crystal  space group  case  method  result
orthorhombic TiTaMnRu  Cmm2  -  PET-OMat-S (machine-learned potential)  highest zone-center phonon frequency of the computed cell 318.9 1/cm
trigonal ZrVBr6  P-31m  pressure: 3 GPa  HSE06+D3(BJ)  highest zone-center phonon frequency of the computed cell 302.2 1/cm; largest local spin magnetic moment μ_spin 2.516 μB